When ZrCr2Al4 in I4/mmm is calculated with r2SCAN meta-GGA, the mean spins with what they induce (Cr) is 2.64 μB.